DFT results

MgO₄Zn₃ (space group Amm2, #38) by DFT-r2SCAN → unit-cell parameter a 3.230 Å, b-axis length 6.452 Å, c-axis length 9.088 Å, crystallographic density Dx 4.987 g/cm3, average nearest-neighbor distance 1.967 Å, shortest O–X distance (X in the first shell) 1.958 Å
BiO₂SbTe₂ (space group Cmmm, #65) by DFT-PBE → unit-cell parameter a 7.356 Å, b-axis length 12.04 Å, c-axis length 3.327 Å, crystallographic density Dx 6.964 g/cm3, average nearest-neighbor distance 2.479 Å, shortest O–X distance (X in the first shell) 2.159 Å
AlCoRuTa (space group P4mm, #99), at 4 GPa by DFT-PBEsol → unit-cell parameter a 3.049 Å, c-axis length 5.763 Å, crystallographic density Dx 11.40 g/cm3, average nearest-neighbor distance 2.571 Å, shortest Co–X distance (X in the first shell) 2.560 Å, longest Co–X distance (X = first-shell neighbor) 3.049 Å
rhombohedral AlLaO₃ by DFT-PBEsol → unit-cell parameter a 5.353 Å, c-axis length 13.04 Å, crystallographic density Dx 6.583 g/cm3, average nearest-neighbor distance 2.016 Å; vs experiment: a = 3.79 Å (pseudo-cubic perovskite, single crystal, pseudo-cubic lattice parameter), density = 6.51 g/cm³ (rhombohedral perovskite)
hcp Ru (space group P63/mmc), at 4 GPa by DFT-PBEsol → unit-cell parameter a 2.682 Å, c-axis length 4.228 Å, crystallographic density Dx 12.75 g/cm3, average nearest-neighbor distance 2.620 Å, closest interatomic contact involving ruthenium 2.620 Å; vs experiment: Ru (hcp, P63/mmc) at ambient pressure: a = 2.704, c = 4.281 Å, density = 12.1 g/cm³
MgBi2TiO6 (space group R-3) by DFT-PBEsol → unit-cell parameter a 5.636 Å, c-axis length 13.33 Å, crystallographic density Dx 7.965 g/cm3, average nearest-neighbor distance 2.057 Å, shortest Ti–X distance (X in the first shell) 1.963 Å, longest Ti–X distance (X = first-shell neighbor) 1.963 Å
Ge₂SSb₂SeTe₃ (space group Cm, #8), at 4 GPa by DFT-r2SCAN → unit-cell parameter a 12.87 Å, b-axis length 5.730 Å, c-axis length 9.139 Å, crystallographic density Dx 6.085 g/cm3, average nearest-neighbor distance 2.679 Å, shortest S–X distance (X in the first shell) 2.560 Å
Ag3Cu3Sn2 (space group Pmm2) by DFT (LDA) → unit-cell parameter a 4.425 Å, b-axis length 5.747 Å, c-axis length 4.899 Å, crystallographic density Dx 10.02 g/cm3, average nearest-neighbor distance 2.698 Å